Simulation summary

crystal  system  method  remark  adsorption energy before reaction (negative if bound) [eV]  reaction energy (from the separated reactants to the product) [eV]
clean Si(001)-2×1  reaction PH2C(CH3)3(g) → PH2* + C(CH3)3* (dissociative adsorption; the two halves go to the two atoms of one dimer) at whichever two nearby dimer atoms give the lowest path (bare Si and bare Si), 2.36 nm² cell  rev-vdW-DF2//r2SCAN+rVV10  not checked against measurements  -1.63  -2.58